compound	space group	system	theory	remark	result
3C-SiC	F-43m	W on C's site, charge +4, W relaxed off the site, like an interstitial beside a vacancy, no free-carrier scattering, 1e20 defects/cm³	PBEsol (partly with r2SCAN force constants) + T-matrix and Boltzmann transport	the same calculation in r2SCAN missed its lab check on dopants that give free carriers; the defect's scattering is probably a little low	average phonon-defect scattering rate at 2 THz 16 ns⁻¹; average phonon-defect scattering rate at 3 THz 130 ns⁻¹; average phonon-defect scattering rate at 4 THz 450 ns⁻¹; average phonon-defect scattering rate at 6 THz 310 ns⁻¹; average phonon-defect scattering rate at 8 THz 230 ns⁻¹; average phonon-defect scattering rate at 12 THz 260 ns⁻¹
β-Ga$_2$O$_3$	No. 12	Sc on the Ga site (Sc$_{\mathrm{Ga}}$), octahedral Ga site, neutral, 1e20 defects/cm³	HSE06 (partly with r2SCAN force constants) + T-matrix and Boltzmann transport	the same calculation in r2SCAN missed its lab check; the longest shear waves are probably too slow	average phonon-defect scattering rate at 1 THz 0.051 ns⁻¹